B/P co-doped amorphous silica (3 B and 2 P per 14 Si, Si28B6P4O75 supercell), one H2O molecule, at one cell's bottleneck, in a ring of 8 Si, 2 B, 1 P and 11 O atoms, centred 2.04 Å from the nearest atom of the undisturbed glass, closest contact H to O 1.58 Å, at the transition state by r2SCAN+rVV10 (remark: the glass is a bond-switching model; a lower path may be missing) → 7th highest harmonic frequency of the guest (host atoms fixed) 380 cm⁻¹, 8th highest harmonic frequency of the guest (host atoms fixed) 310 cm⁻¹
porous OSG (SiCOH) with CH3/Si = 2/3 (Si27C18O45H54 cell), one H2 molecule, at one cell's bottleneck, centred 2.78 Å from the nearest atom of the undisturbed glass, closest contact H to H 2.83 Å, at the transition state by r2SCAN+rVV10 (remark: the glass is a bond-switching model; a lower path may be missing) → highest harmonic frequency of the guest (host atoms fixed) 4390 cm⁻¹, 2nd largest harmonic wavenumber of the guest species with the host immobilized 150 cm⁻¹
organosilicate glass (SiCOH) with CH3/Si = 1/3 (Si30C10O55H30 model), one CH4 molecule, at one cell's lowest site, centred 2.55 Å from the nearest atom of the undisturbed glass, closest contact H to H 2.41 Å, at rest by r2SCAN+rVV10 (remark: the glass is a bond-switching model) → 13th highest harmonic frequency of the guest (host atoms fixed) 100 cm⁻¹
amorphous phase of SiO2, one N2 molecule, at one cell's lowest site, centred 3.1 Å from the nearest atom of the undisturbed glass, closest contact N to O 3.07 Å, at rest by r2SCAN+rVV10 (remark: a learned potential made the glass) → highest harmonic frequency of the guest (host atoms fixed) 2490 cm⁻¹, 2nd largest harmonic wavenumber of the guest species with the host immobilized 120 cm⁻¹, 3rd highest harmonic normal-mode frequency of the gas species with the glass network fixed 100 cm⁻¹, 4th highest harmonic frequency of the guest (host atoms fixed) 80 cm⁻¹, 5th highest harmonic frequency of the guest (host atoms fixed) 80 cm⁻¹, 6th highest harmonic frequency of the guest (host atoms fixed) 50 cm⁻¹
a-C:H network whose H atomic fraction is 36% (represented by C96H54), one triplet O2 molecule, at one cell's bottleneck, in a ring of 26 C atoms, centred 1.43 Å from the nearest atom of the undisturbed glass, closest contact O to H 1.70 Å, at the transition state by r2SCAN+rVV10 (remark: the glass is a bond-switching model; the search can miss sites where the gas takes an electron or reacts) → highest harmonic frequency of the guest (host atoms fixed) 1430 cm⁻¹, 2nd largest harmonic wavenumber of the guest species with the host immobilized 400 cm⁻¹, 3rd highest harmonic normal-mode frequency of the gas species with the glass network fixed 320 cm⁻¹, 4th highest harmonic frequency of the guest (host atoms fixed) 210 cm⁻¹, 5th highest harmonic frequency of the guest (host atoms fixed) 150 cm⁻¹
SiOCN glass (H atomic fraction 11%, model stoichiometry Si40O40N18C10H14), one Ar atom, at one cell's lowest site, centred 2.72 Å from the nearest atom of the undisturbed glass, closest contact Ar to H 2.73 Å, at rest by r2SCAN+rVV10 (remark: the glass is a bond-switching model) → highest harmonic frequency of the guest (host atoms fixed) 70 cm⁻¹, 2nd largest harmonic wavenumber of the guest species with the host immobilized 40 cm⁻¹
organosilicate glass (SiCOH) with CH3/Si = 1 (Si22C22O33H66 model), one Ne atom, at one cell's lowest site, centred 2.65 Å from the nearest atom of the undisturbed glass, closest contact Ne to H 2.66 Å, at rest by r2SCAN+rVV10 (remark: the glass is a bond-switching model) → highest harmonic frequency of the guest (host atoms fixed) 60 cm⁻¹, 2nd largest harmonic wavenumber of the guest species with the host immobilized 40 cm⁻¹, 3rd highest harmonic normal-mode frequency of the gas species with the glass network fixed 30 cm⁻¹
hydrogenated amorphous silicon carbide (SiC:H) with 42% H (modelled as Si40C44H60), one N2 molecule, at one cell's lowest site, centred 2.27 Å from the nearest atom of the undisturbed glass, closest contact N to H 2.29 Å, at rest by r2SCAN+rVV10 (remark: the glass is a bond-switching model) → highest harmonic frequency of the guest (host atoms fixed) 2470 cm⁻¹, 2nd largest harmonic wavenumber of the guest species with the host immobilized 200 cm⁻¹, 3rd highest harmonic normal-mode frequency of the gas species with the glass network fixed 180 cm⁻¹, 4th highest harmonic frequency of the guest (host atoms fixed) 140 cm⁻¹, 5th highest harmonic frequency of the guest (host atoms fixed) 100 cm⁻¹, 6th highest harmonic frequency of the guest (host atoms fixed) 100 cm⁻¹
silicon-rich hydrogenated amorphous silicon nitride (SiN:H) with 13% H (modelled as Si52N56H16), one H2O molecule, at one cell's lowest site, centred 2.13 Å from the nearest atom of the undisturbed glass, closest contact H to H 1.71 Å, at rest by r2SCAN+rVV10 (remark: the glass is a bond-switching model; for the intact gas, which may also react with the glass) → 7th highest harmonic frequency of the guest (host atoms fixed) 170 cm⁻¹, 8th highest harmonic frequency of the guest (host atoms fixed) 160 cm⁻¹, 9th highest harmonic frequency of the guest (host atoms fixed) 80 cm⁻¹
amorphous phase of Si4O5N2, one HF molecule, at one cell's bottleneck, in a ring of 8 Si, 1 N and 7 O atoms, centred 2.34 Å from the nearest atom of the undisturbed glass, closest contact H to O 1.80 Å, at the transition state by r2SCAN+rVV10 (remark: a learned potential made the glass; for the intact gas, which may also react with the glass; one of the path's saddles is unconfirmed, so the barrier may be too low; the top is approximate, as no saddle converged) → highest harmonic frequency of the guest (host atoms fixed) 3750 cm⁻¹, 2nd largest harmonic wavenumber of the guest species with the host immobilized 650 cm⁻¹, 3rd highest harmonic normal-mode frequency of the gas species with the glass network fixed 460 cm⁻¹, 4th highest harmonic frequency of the guest (host atoms fixed) 250 cm⁻¹, 5th highest harmonic frequency of the guest (host atoms fixed) 100 cm⁻¹
H-free amorphous silicon oxycarbide with 9 at.% C (Si42C10O64 model), one CO2 molecule, at one cell's lowest site, centred 2.9 Å from the nearest atom of the undisturbed glass, closest contact C to O 2.88 Å, at rest by r2SCAN+rVV10 (remark: the glass is a bond-switching model; for the intact gas, which may also react with the glass) → 7th highest harmonic frequency of the guest (host atoms fixed) 70 cm⁻¹, 8th highest harmonic frequency of the guest (host atoms fixed) 60 cm⁻¹, 9th highest harmonic frequency of the guest (host atoms fixed) 50 cm⁻¹
SiBCN glass (H atomic fraction 8%, model stoichiometry Si28B24N54C8H10), one CH4 molecule, at one cell's bottleneck, in a ring of 3 Si, 4 B, 1 C and 6 N atoms, centred 1.37 Å from the nearest atom of the undisturbed glass, closest contact H to H 1.90 Å, at the transition state by r2SCAN+rVV10 (remark: the glass is a bond-switching model; for the intact gas, which may also react with the glass) → 7th highest harmonic frequency of the guest (host atoms fixed) 1370 cm⁻¹, 8th highest harmonic frequency of the guest (host atoms fixed) 1370 cm⁻¹, 9th highest harmonic frequency of the guest (host atoms fixed) 1340 cm⁻¹, 10th highest harmonic frequency of the guest (host atoms fixed) 640 cm⁻¹, 11th highest harmonic frequency of the guest (host atoms fixed) 560 cm⁻¹, 12th highest harmonic frequency of the guest (host atoms fixed) 440 cm⁻¹